Task: estimate the r2SCAN result for CuAu2Sn4 (C2/m).
Answer: NN Cu–Au separation 2.61 Å, NN Au–Sn separation 2.77 Å and NN Cu–Sn separation 2.81 Å

Task: estimate the r2SCAN+U result for Na4VO4 (P-1).
Answer: NN V–O separation 1.78 Å and NN Na–O separation 2.28 Å

Task: estimate the r2SCAN+rVV10 result for CuC2O4·3H2O (Pcca).
Answer: NN H–O separation 0.97 Å, NN C–O separation 1.25 Å and NN Cu–O separation 1.94 Å

Task: estimate the r2SCAN+U result for LiTiO2 (P-1).
Answer: NN Ti–O separation 1.99 Å and NN Li–O separation 2.14 Å

Q: What does r2SCAN+rVV10 give for GeBSe4 (I4_1/a)?
A: The NN B–Se separation is 2.08 Å and the NN Ge–Se separation is 2.36 Å.

Task: estimate the r2SCAN result for LaIrSn3 (Pmn2_1).
Answer: NN Ir–Sn separation 2.58 Å and NN La–Ir separation 3.23 Å

Q: What does r2SCAN give for La3Mg2Ag3 (P6_3/mcm)?
A: The NN La–Ag separation is 3.01 Å and the first-neighbor distance r(Mg–Mg) is 3.03 Å.

Task: estimate the r2SCAN result for RuTeSe (P21/c).
Answer: NN Ru–Se separation 2.51 Å and NN Ru–Te separation 2.59 Å

Q: What does r2SCAN give for Pd13Zn3 (Amm2)?
A: The NN Pd–Zn separation is 2.63 Å and the first-neighbor distance r(Pd–Pd) is 2.69 Å.

Task: estimate the r2SCAN result for Hf4CoC2 (Cmcm).
Answer: NN Hf–C separation 2.26 Å and NN Hf–Co separation 2.51 Å

Q: What does r2SCAN give for Ni2Ir (Pnma)?
A: The NN Ni–Ir separation is 2.52 Å.

Task: estimate the r2SCAN+rVV10 result for Na3Ac3US8 (R-3m).
Answer: NN U–S separation 2.74 Å, NN Ac–S separation 2.96 Å and NN Na–S separation 2.97 Å